{"compound": "Ba₂BeP₂", "space_group": "Pnma, No. 62", "method": "r2SCAN+rVV10", "magnetic moment [μB per atom]": 0.0}
{"compound": "Cu₆CrO₈", "space_group": "Fm3̄m, No. 225", "method": "r2SCAN+U", "magnetic moment [μB per atom]": 0.1}